Calculated properties

formula  symmetry  system  theory  remark  result
wolframite-type magnesium tungsten oxide  -  substitutional bismuth impurity at the magnesium site, 1-in-4 replacement  HSE06 hybrid DFT  doubtful: it includes the strain energy of another functional's geometry  ΔE$_{sub}$ 5.95 eV
TaRu3Co2Al4  Amm2  -  r2SCAN meta-GGA  -  transverse acoustic velocity v$_{T}$ in polycrystalline form 3.729 km s⁻¹; elastic-constant Debye temperature T$_{D}$ 522.2 K
BaIrO$_{5}$  #2  -  DFT (PBEsol)  -  N(E) within ~0.4 eV of E$_{F}$ 0.573 states/eV per atom
HCuTlSO5  P21/m  neutral O vacancy (site 1 of 4), 36-atom cell  DFT (PBEsol)  doubtful: two programs disagree under PBEsol  calculated HOMO-LUMO gap 0.248 eV
MgAu2Bi  P4/mmm  (110) surface, 4.8 Å film  r2SCAN meta-GGA  -  surface formation energy 0.61 J/m^2
Ag$_{2}$Cu$_{5}$Ni  #47  neutral carbon at an interstitial site, calculated in a cell of 32 atoms  DFT (PBEsol)  -  N(E) within ~0.4 eV of E$_{F}$ 0.373 states/eV per atom
CN$_{2}$Ti$_{3}$  #63  (110) facet, 8.0 Å thick film  DFT (PBEsol)  -  surface formation energy 2.33 J/m^2
AcCuF$_{6}$  #166  -  HSE06 hybrid DFT  -  calculated energy gap 3.50 eV